Calculated properties

Compound & Space group & System & Functional & Effective mass of electrons [m0] \\
\hline
CH$_{6}$BF$_{4}$N$_{3}$ & R3m & - & HISS & 2.01 \\
Cd$_{2}$MgS$_{4}$Zn & P$\bar{4}$2m & - & HSE06 hybrid DFT & 0.20 \\
LiO$_{6}$ScSn$_{2}$ & R3 & - & vdW-DF & 0.43 \\
Ca$_{4}$O$_{10}$Zr$_{3}$ & I4/mmm & - & GGA-PBEsol & 0.52 \\
BaO$_{6}$PbSn$_{2}$ & Amm2 & +1% biaxial strain parallel to (001), zero out-of-plane strain & GGA-PBEsol & 0.36 \\
tungsten diselenide & P$\bar{6}$m2 & - & r²SCAN+rVV10 & 0.53 \\
Pb$_{4}$SSe$_{4}$Sr & Immm & -3% biaxial strain parallel to (100), zero out-of-plane strain & r2SCAN meta-GGA & 0.26 \\
Na$_{2}$Se$_{3}$Si & Cmc2$_{1}$ & +0.5% (001) biaxial strain & GGA-PBEsol & 0.29 \\
I$_{2}$OTe & Pmmn & - & rev-vdW-DF2 & 0.36 \\
CH$_{7}$F$_{5}$N$_{6}$O$_{2}$S & P$\bar{1}$ & 2 GPa & HSE06+D3(BJ) & 6.77 \\
Ag$_{2}$GeSTe$_{2}$ & Cmc2$_{1}$ & - & TASK & 0.14 \\
B$_{4}$C$_{4}$CaSr & P4/mcc & - & GGA-PBEsol & 0.64 \\